First-principles data

compound  case  functional  remark  binding energy (positive if bound) relative to interstitial H 6.2 Å into the orthorhombic Hf0.5Zr0.5O2 (Fermi level at the CBM of orthorhombic Hf0.5Zr0.5O2) [eV]
an O vacancy with added H near the interface of orthorhombic Hf0.5Zr0.5O2(100) on amorphous SiO2  1.8 Å into the orthorhombic Hf0.5Zr0.5O2 from interface 1  r2SCAN  one site in one model; not checked against measurements  0.78